Task: estimate the DFT (PBEsol) result for Ru3As2 (P-3m1) (remark: without LO-TO splitting).
Answer: top optical phonon 297 cm⁻¹

Q: What does DFT (PBEsol) give for tetragonal TmSc2O4I (P4/mmm) (remark: without LO-TO splitting)?
A: The top optical phonon is 563 cm⁻¹.

Task: estimate the MACE-MPA-0 (machine-learned potential) result for tetragonal ordered Co2Ge0.5Si0.5 (P4/mmm) (on the lattice of Pt4GeSi) (remark: without LO-TO splitting).
Answer: top optical phonon 243 cm⁻¹

Task: estimate the DFT (PBEsol) result for cubic NbW (Fd-3m) (-3% uniaxial strain along [001]) (remark: without LO-TO splitting).
Answer: top optical phonon 258 cm⁻¹